Calculated properties

The reaction Si2H6(g) → SiH3* + SiH3* (dissociative adsorption) at the two atoms of one dimer (bare Si and bare Si) on H-terminated Si₀.₅Ge₀.₅(001)-(2×1) apart from the reaction site (A = 2.46 nm² per surface cell) was studied in r2SCAN+rVV10 (remark: one random arrangement of the alloy), where its zero-point energy correction to the activation energy from the adsorbed state equals 0.01 eV, its zero-point correction to ETS, with the separated reactants as the zero of energy equals 0.03 eV, its ZPE correction to the adsorption energy of the unreacted adsorbed state equals 0.02 eV and its zero-point correction to ΔE_rxn, from the separated reactants to the product equals 0.04 eV.